DFT results

[r²SCAN] Ga3Al5N7P (P3m1), +0.75% shear strain between [1-100] and [0001]: mean nearest-neighbour distance = 1.936 angstrom, minimum first-shell distance around Ga = 1.951 angstrom, largest Ga–ligand distance in the first coordination shell = 2.196 angstrom
[PBEsol+DMFT] Ti2NbMoC3 (Cm): long-time d-shell moment in the paramagnet (maximum over sites) = 0.079 μB, instantaneous d-shell moment (maximum over sites) = 1.736 μB, mass enhancement m*/m = 1.087
[r²SCAN] MnGe4Se5 (Immm) (remark: doubtful: the gap is so narrow that the bands may be inverted): electron band mass = 0.09 m_0
[PET-OMat-S (machine-learned potential)] Mn2Rh3P (P-3m1) (remark: without LO-TO splitting): highest-frequency Γ mode without LO–TO splitting = 251 cm-1